Calculated properties

* (100) CrFe3Ir4 surface (space group I4/mmm, no. 139), 7.5 Å film: PBEsol+DMFT largest paramagnetic-state d-shell local moment at long times 2.299 μ_B, largest unscreened (instantaneous) d-shell local moment 2.639 μ_B
* (110) Y2Sc3 surface (space group I4/mmm, no. 139), 9.5 Å film: AM05 (remark: doubtful: it includes the strain energy of another functional's geometry) surface energy γ 1.20 J m-2
* BeZnS2 (space group I-42d, no. 122), neutral missing S atom, 32-atom cell: DD-r2SCANH computed largest spacing between adjacent energy levels near the Fermi level 3.443 eV, computed E_LUMO − E_HOMO 3.443 eV
* Al5P3As2 (space group C2), (100) surface, 17.6 Å film: PET-MAD-S 1.6 (machine-learned potential) surface energy γ 1.58 J m-2
* (110) KBaHgSb surface (space group F-43m, no. 216), 14.4 Å film: N12-SX valence band maximum below the vacuum level 3.08 eV
* (110) Ti4PdS8 surface (space group I-4m2, no. 119), 9.9 Å film: DFT (LDA) (remark: doubtful: it includes the strain energy of another functional's geometry) surface energy γ 0.49 J m-2
* LaCu4P3 (space group P4/mmm, no. 123), substitutional C on the P site (4-fold site), 1 in 12: DFT-PBEsol electronic DOS in a window of about ±0.4 eV centered on the Fermi energy 0.335 states/eV per atom
* Ti5In6 (space group Immm), (001) surface, 13.2 Å film: DFT-r2SCAN electronic DOS in a window of about ±0.2 eV centered on the Fermi energy 0.992 states/eV per atom
* SnPbTi2O6 (space group I4mm, no. 107): TASK computed bandgap 1.99 eV
* Ba2Ag3InAl4 (space group P-4m2, no. 115), neutral missing Ba atom, 30-atom cell, from the pure elements: PET-OMat-S (machine-learned potential) E_form 2.78 eV
* (11-20) FrYO2 surface (space group P63/mmc, no. 194), 8.9 Å film: DFT-r2SCAN computed bandgap 1.95 eV
* Ag9Cu (space group Pmmm, no. 47), neutral missing Ag atom (site 5 of 5), 40-atom cell: DFT-r2SCAN average outward displacement of the defect's nearest neighbors -0.038 Å, largest displacement of a host atom 0.051 Å
* Co2Pt2Ni3 (space group C2/m): PBEsol+SOC electronic DOS in a window of about ±0.2 eV centered on the Fermi energy 1.117 states/eV per atom, maximum site-projected spin moment 1.753 μ_B, maximum absolute site-resolved orbital moment m_orb 0.081 μ_B
* Sc3HfAl8 (space group R3m), Y substituting for Sc (next to 12 Al, 1 Hf and 3 Sc), 1 in 12: DFT-PBEsol electronic DOS in a window of about ±0.4 eV centered on the Fermi energy 0.500 states/eV per atom
* (110) Li4IrO4 surface (space group I4/m, no. 87), 10.1 Å film: DFT-PBEsol (remark: not the ground state) valence band maximum below the vacuum level 4.15 eV
* (110) Rb2TeSe2 surface (space group Cmc21, no. 36), 19.0 Å film: DFT-HSE06 computed bandgap 1.78 eV
* La6RuIr2Rh (space group R3, no. 146), neutral Rh self-interstitial, 30-atom cell, from the pure elements: DFT-HSE06 (remark: doubtful: it includes the strain energy of another functional's geometry) E_form -1.10 eV
* (100) In5PAs4 surface (space group Imm2, no. 44), 8.5 Å film: DFT-PBEsol surface energy γ 0.56 J m-2
* Ni3PtSi8 (space group Pm-3m, no. 221): DFT-r2SCAN transverse acoustic velocity vT in polycrystalline form 2.810 km s⁻¹, Debye temperature derived from elastic moduli 393.1 K
* Cr2InTe4 (space group I41/amd): DFT-r2SCAN electronic DOS in a window of about ±0.4 eV centered on the Fermi energy 0.328 states/eV per atom, spin polarization near the Fermi level 72.74 %, maximum site-projected spin moment 3.582 μ_B
* RaB2PbO6 (space group R-3), Zn substituting for B, 1 in 8: DFT-r2SCAN computed largest spacing between adjacent energy levels near the Fermi level 1.759 eV, computed E_LUMO − E_HOMO 0.000 eV
* (100) RhAu3Cu4 surface (space group C2/m, no. 12), 10.0 Å film: r2SCAN+SOC electronic DOS in a window of about ±0.2 eV centered on the Fermi energy 0.395 states/eV per atom
* NaLaNiWO6 (space group P21/m): r2SCAN0 computed largest spacing between adjacent energy levels near the Fermi level 5.332 eV, computed E_LUMO − E_HOMO 5.332 eV, maximum site-projected spin moment 1.786 μ_B
* PuGa6 (space group P4/nbm, no. 125), substitutional Cd on the Ga site (5-fold site), 1 in 24: PET-OMat-S (machine-learned potential) (remark: not the ground state) substitution energy 0.71 eV
* Ba3Ga2Al3 (space group P63/mmc, no. 194): DFT-HSE06 electronic DOS in a window of about ±0.4 eV centered on the Fermi energy 0.340 states/eV per atom
* orthorhombic MnNiGe (space group Pnma): DFT-HSE06 electronic DOS in a window of about ±0.4 eV centered on the Fermi energy 0.339 states/eV per atom, spin polarization near the Fermi level -8.48 %, maximum site-projected spin moment 3.976 μ_B
* (100) Ca4Rh2Zn3 surface (space group C2/m, no. 12), 14.5 Å film: DFT-PBEsol surface energy γ 0.59 J m-2
* Sr2GeS4 (space group P21/m, no. 11), substitutional Ca on the Sr site (site 2 of 2), 1 in 8: DFT-HSE06 (remark: doubtful: it includes the strain energy of another functional's geometry) substitution energy 0.50 eV
* (110) YAlO3 surface (space group Pmc21, no. 26), 11.8 Å film: vdW-DF CBM depth below vacuum 2.25 eV
* HfTiCu, (110)-oriented slab, about 11 Å thick, with Au for the outermost Cu: DFT-PBEsol magnetic moment per atom 0.21 Bohr magnetons per atom
* Ni7Sn (space group Fm-3m, no. 225), substitutional Mn on the Ni site (next to 12 Ni), 1 in 28: DFT-PBEsol lattice parameter a 7.165 Å, ⟨d⟩ from the doped site to its 12 NNs 2.543 Å, relative change in mean atomic volume 0.333 %
* RbScCr2O8 (space group C2/m, no. 12), neutral Sc antisite on the Cr site, 36-atom cell: GW (G0W0 from r2SCAN) computed largest spacing between adjacent energy levels near the Fermi level 4.504 eV, computed E_LUMO − E_HOMO 4.504 eV